Calculated properties

Formula  Symmetry  Theory  Result
BaMn2Bi2  I4/mmm  r2SCAN+SOC  magnetic anisotropy constant 2.15 MJ/m³; magnetic anisotropy energy 0.98 meV per magnetic atom
Sr2RhPt3Bi4  P-4m2  r2SCAN+rVV10  volume 25.0 Å³ per atom